Simulation summary

According to PBEsol, cubic Fr3CsAt4 (Im-3m, No. 229) has an electron effective mass of 0.19 m₀.